* tetragonal Fr5CuO2Se (P4/mmm): r2SCAN+rVV10 E_f -1.1 eV/atom
* monoclinic NaBi(SeO4)2 (C2/m): r2SCAN meta-GGA valence-band separation Ev1 − Ev2 0.43 eV
* tetragonal Sc2MgPd (P4/mmm): r2SCAN meta-GGA volume-specific absorption cross-section σ_abs/V of a small sphere in H₂O (400–700 nm) 28 μm²/μm³, volume-specific absorption cross-section σ_abs/V of a small sphere in H₂O (700–1350 nm) 7.5 μm²/μm³
* cubic Co2ZnSn (Fm-3m): r2SCAN meta-GGA interband part of Im ε(ω) at a photon energy of 0.5 eV 21, interband part of Im ε(ω) at a photon energy of 0.75 eV 22, interband part of Im ε(ω) at a photon energy of 1 eV 22, interband part of Im ε(ω) at a photon energy of 1.25 eV 20, interband part of Im ε(ω) at a photon energy of 1.5 eV 18, interband part of Im ε(ω) at a photon energy of 2 eV 15
* orthorhombic Hf6CoRh5 (Cmmm): r2SCAN meta-GGA absolute local spin moment on Co including SOC 1.63 Bohr magnetons
* orthorhombic ordered SnTe0.5Se1.5 (Pmn21): r2SCAN+rVV10 elastic stiffness C11 96.7 GPa, elastic stiffness C12 30.6 GPa, elastic stiffness C13 13.7 GPa, elastic stiffness C22 101 GPa, elastic stiffness C23 14.0 GPa, elastic stiffness C33 26.3 GPa
* tetragonal Mg2Pt5B (I4mm): r2SCAN meta-GGA calculated VBM–CBM gap 0.0 eV
* orthorhombic VMnGe (Pnma): r2SCAN meta-GGA Ge 4p electron count per atom (filled states) 3.4, occupied Ge 4p band center relative to the Fermi level -3.77 eV